formula, case, functional, remark, result
one Ag atom on a free-standing pristine TaS2 monolayer with the trigonal prismatic 1H structure, -, r2SCAN+rVV10 on rev-vdW-DF2 geometries, "this method missed its lab check; noisy, as this method makes the sheet falsely magnetic", "binding energy (at its deepest site, against the free atom, positive if bound) 2.07 eV; energy relative to the free atom (at the transition state for passing through) 2.43 eV"
marcasite-type nickel diantimonide, "r2SCAN structure, axes c < a < b", DFT (PBEsol), -, ballistic conductance per area (across the (111) plane) 0.569 ×10¹⁵ S/m²
amorphous TiO2 with 4.1 OH/nm², "reaction O-H* + MoO2(acac)2 → O-MoO(OH)(acac)2* (MoO2(acac)2 = bis(acetylacetonato)dioxomolybdenum), 1.46 nm² cell", optB88-vdW//r2SCAN+rVV10, "r2SCAN+rVV10 missed its lab check on barriers; a higher saddle may lie on the way; a lower path may exist; a lower, reacted state exists; one patch of a glass that a learned potential made", activation barrier (from the adsorbed state) 1.16 eV
molecular O2 at an interstitial site in a-In2O3, "at a site beside a void where it rests at charge 0 as a triplet O2 molecule, with O bonded to no metal, and O bonded to no metal", DFT (r2SCAN), "a learned potential made the glass; not checked against measurements, and a related check on crystals missed; one site in one model; in a larger cell the conduction band may take its electrons; includes a lasting rearrangement of the glass", effective correlation energy U -0.53 eV
"AuMe3(PMe3) adsorbed on hydroxylated α-Al2O3(0001), with 15.3 bridging OH per nm²", "coverage 0.73 per nm², intact", r2SCAN+rVV10, not checked against measurements, adsorption energy (negative if bound) -1.10 eV
hydroxylated MgO(111) surface (13.1 bridging OH per nm²) after adsorption of 8.7 HF per nm², 0.92 nm² cell, r2SCAN+rVV10, "a rebuilt layer, which a real surface needn't reach", highest occupied level of the slab's upper half (relative to vacuum) -7.16 eV
bare a-HfO2 slab, "reaction Hf* + 4 Hacac(g) → Hf vacancy holding 4 H + Hf(acac)4(g) at a top Hf atom (originally bonded to 5 O), 1.19 nm² cell", ωB97M-V//r2SCAN+rVV10, r2SCAN+rVV10 missed its lab check on which materials etch; one patch of a glass that a learned potential made, overall reaction energy per atom removed -4.16 eV
wurtzite-structure AlN containing 16.7 at.% magnesium and 16.7 at.% silicon relative to total cations, "(0001) film at -2% biaxial strain, one quasi-random Al32Mg8Si8N48 cell, single domain", DFT-LDA, the same calculation in r2SCAN+rVV10 missed its lab check, "piezoelectric constant d33,f of a clamped film (along its normal) 3.10 pm/V"
Si dangling bond (backed by two N and one O) with P in place of the Si near the interface of Si4O5N2 on Si(001), 4.1 Å into the amorphous Si4O5N2 from interface 1, TASK, one site in one model; one charge is only metastable; includes a wider rearrangement of the stack; the same calculation in HSE06 missed its lab check, transition level above valence band of Si (0/-1) 2.05 eV
a-InGaZnO (In:Ga:Zn = 1:1:2), "O atom (neighbours Ga at 1.84 Å (which has 3 O), Ga at 1.92 Å (5 O), In at 2.21 Å (6 O); 2.84 Å from the defect) at an O vacancy (charge +1; the missing O was bonded to 1 Ga and 2 Zn; nearest metals Ga at 1.8 Å, Zn at 2.0 Å, Zn at 2.4 Å, Zn at 3.5 Å and Zn at 3.7 Å)", DFT (r2SCAN), not checked against measurements; a learned potential made the glass; this form is never the stable one in HSE06, isotropic ¹⁷O hyperfine coupling -66.0 MHz; principal ¹⁷O hyperfine value (smallest in size) -53.1 MHz; principal ¹⁷O hyperfine value (middle in size) -53.7 MHz; principal ¹⁷O hyperfine value (largest in size) -91.3 MHz
near-interface N-Ga3 dangling bond for Al2O3 on GaN(0001), "1.1 Å into the GaN from interface 2, the N face, (000-1), of GaN against Al2O3, total charge 0, reaction: among the atoms of N• + H2, a step that breaks N-H and forms N-H", LC-ωPBE, one path at one site in one model; a more direct path may be much lower; the dangling bond's spin starts on another atom; not checked against measurements, energy of the transition state relative to the neutral dangling bond alone and H2 in the gas 0.86 eV
the Ir vacancy on fcc Ir(110), ideal cut, DFT (PBEsol), the same calculation in r2SCAN missed its lab check on pure metals' adatoms, "migration barrier (along [-110]) 1.76 eV; activation energy of diffusion, formation plus migration (along [-110]) 2.32 eV; migration barrier (across [-110]) 1.76 eV; activation energy of diffusion, formation plus migration (across [-110]) 2.32 eV"
AlH2(N(CH3)2)* decomposition to AlH2* and N(CH3)2* over W(110), -, rev-vdW-DF2, -, Al-N distance in the transition state (breaking bond) 2.81 Å; magnitude of the transition state's imaginary frequency (rigid slab) 132 cm-1; net Bader charge on the adsorbate in the transition state -0.13 e; zero-point correction to the forward barrier -0.05 eV
amorphous SiO2 slab carrying 4.1 F atoms per nm² of surface, "etch step (*O)SiF3 + HF(g) + NH3(g) → *OH + NH3(g) + SiF4(g) (HF breaking the last Si-O back bond, with NH3 as the proton's relay; once the site has reacted with 1 HF), at the Si that starts bonded to F at 1.56, F at 1.57, F at 1.57 and O at 1.61 Å, whose 1.61 Å bond breaks, 1.45 nm² cell", r2SCAN+rVV10, "this method missed its lab check on barriers; a barrierless path may exist; a higher saddle may lie on the way; a lower adsorbed state, with the proton already passed, may exist; one patch of a glass that a learned potential made; one site of one small amorphous model; the saddle covers only a later part of the step; the surface is metastable, as it has a lower form", "activation barrier (from the adsorbed state) 0.17 eV; overall barrier (largest rise from any state to a later one, desorption included) 1.24 eV"
a-InGaZnO (In:Ga:Zn = 3:1:2), hydroxyl's O at interstitial H (charge -1; with two electrons trapped on metals), LAK on r2SCAN geometries, such values missed their lab check; a learned potential made the glass; most sites may ionize in a larger cell; some sites aren't minima in HSE06; some sites include a lasting rearrangement of the glass; most sites are probably less stable than at charge +1, size of the quadrupole coupling C_Q of ¹⁷O (mean over 20 sites) 5.93 MHz; size of the quadrupole coupling C_Q of ¹⁷O (lowest of 20 sites) 4.59 MHz; size of the quadrupole coupling C_Q of ¹⁷O (highest of 20 sites) 7.52 MHz; scatter (1σ) of the size of the quadrupole coupling C_Q of ¹⁷O (over 20 sites) 0.66 MHz; size of the quadrupole coupling C_Q of ¹⁷O (mean over the 6 sites where it's bonded to 2 In and 1 Zn) 5.92 MHz; size of the quadrupole coupling C_Q of ¹⁷O (mean over the 3 sites where it's bonded to 1 In and 1 Ga) 6.95 MHz
β-Si3N4(0001) with respective NH2 and NH surface densities of 6.0 and 6.0 nm⁻², "reaction N-SiH2(NEt2)* + H → N-SiH(NEt2)* + H2 (hydrogen abstraction by a radical; following N-H* + SiH2(NEt2)2 → N-SiH2(NEt2)* + HNEt2; the grafted Si is bonded to one NH of the surface), 1.50 nm² cell", rev-vdW-DF2//r2SCAN+rVV10, not checked against measurements; no saddle was found, "overall barrier (largest rise from any state to a later one, desorption included) 0.07 eV"